| Formula | Symmetry | Functional | Unsigned quadrupole coupling constant (QCC) of Nb [MHz] | Highest Nb NQR frequency [MHz] | Main component V$_{zz}$ of the EFG tensor at Bi [×10²¹ V/m²] | Asymmetry parameter of the electric field gradient at Bi | Unsigned quadrupole coupling constant (QCC) of Bi [MHz] | Highest Bi NQR frequency [MHz] |
|---|---|---|---|---|---|---|---|---|
| Hf$_2$NbBi | P4/mmm, No. 123 | r²SCAN | 109 | 18.2 | 15.9 | 0.00 | 163 | 27.1 |